Computed values

Task: estimate the HSE06 hybrid DFT result for Sc2SrTe4 (space group Cmcm).
Answer: theoretical VBM–CBM gap 0.72 eV